Simulation summary

trigonal BaSi2 (space group P-3m1), +2.4% uniaxial strain along [0001], other dimensions held by r2SCAN (remark: doubtful) → strain energy E_s 3.358 meV per atom
In2Ga2AlAs5 (space group No. 119), -1.6% (001) biaxial strain by r2SCAN → strain energy E_s 4.216 meV per atom, mean in-plane normal stress in the tension-positive convention -1.726 GPa
SiC (space group No. 136), under uniaxial strain of -3% in the [100] direction, other dimensions fixed by PBEsol → strain energy E_s 10.90 meV per atom, applied uniaxial stress (σ > 0 for tension) -10.63 GPa
Li2TeIBr5 (space group No. 8), +2% strain applied along the [100] axis by rVV10 → strain energy E_s 1.139 meV per atom, applied uniaxial stress (σ > 0 for tension) 0.621 GPa
Cu2Al2SeS3 (space group C2), +2% uniaxial strain along [010] by SOGGA → strain energy E_s 1.323 meV per atom, applied uniaxial stress (σ > 0 for tension) 1.181 GPa
Mg2ZnN2 (space group No. 139), +1% strain applied along the [100] axis by PET-OMAD-S (machine-learned potential) → strain energy E_s 0.854 meV per atom, applied uniaxial stress (σ > 0 for tension) 2.281 GPa
PdAlTe4 (space group No. 12), -1.6% (001) biaxial strain by PET-OMAD-S (machine-learned potential) → strain energy E_s 4.414 meV per atom, mean in-plane normal stress in the tension-positive convention -1.777 GPa
TiP-type ZrAs (space group No. 194), shear strain of +5.4% between the [11-20] and [0001] directions by MACE-MPA-0 (machine-learned potential) → strain energy E_s 21.71 meV per atom, shearing stress (τ) 6.276 GPa
BaAuIn3 (space group I4mm), -2% biaxial strain in the (110) plane by PET-MAD-S 1.6 (machine-learned potential) → strain energy E_s 6.183 meV per atom, mean in-plane normal stress in the tension-positive convention -1.799 GPa
Cu2InAlS4 (space group No. 121), -4.5% strain applied along the [001] axis by r2SCAN+D3(BJ)-ATM → strain energy E_s 6.689 meV per atom, applied uniaxial stress (σ > 0 for tension) -2.328 GPa
ceria (CeO2), under uniaxial strain of +2.4% in the [110] direction, other dimensions fixed by PBEsol → strain energy E_s 5.888 meV per atom, applied uniaxial stress (σ > 0 for tension) 6.400 GPa
Al3GaO4 (space group P1), +2.4% uniaxial strain along [001] by PBEsol → strain energy E_s 3.315 meV per atom, applied uniaxial stress (σ > 0 for tension) 2.981 GPa